DFT results

We ran rVV10 on SnClBr3 (space group Cc, #9) and found that its calculated smallest direct gap is 1.157 eV.